Calculated properties

- Nb6Mo5Al (Immm, #71): r²SCAN incompressibility 210 GPa
- Ni4Ir2In2C (P4/mmm, #123): r²SCAN incompressibility 207 GPa
- RbK2AgO2 (Pnnm, #58): r²SCAN incompressibility 24 GPa
- Ag4BiP10 (R3m, #160): r²SCAN incompressibility 60 GPa